With r²SCAN, we obtain for Co₆Zn₃Si₂Ge [Cmmm] ((001) plane strained biaxially by +2%) an average volume per atom of 11 Å^3/atom.
With GGA-PBEsol, we obtain for Cd₃Zn₂Se₂Te₃ [Imm2] ((010) plane strained biaxially by -1%) (remark: without LO-TO splitting) a highest phonon wavenumber at q = 0 (without LO–TO splitting) of 197 cm-1.
With PET-OMAD-S (machine-learned potential), we obtain for ZrPd₂Zn [P6₃/mmc] a Hill-averaged shear modulus GH of 41.89 GPa, a Hill-averaged Young's modulus of 114.5 GPa, a C11 of 206.7 GPa, a C12 of 120.0 GPa, a C13 of 98.78 GPa and a C33 of 240.6 GPa.
Calculations on Pt₂Co₅NiGe₄ [Fmm2] with r²SCAN (remark: doubtful) yield an average volume per atom of 13 Å^3/atom.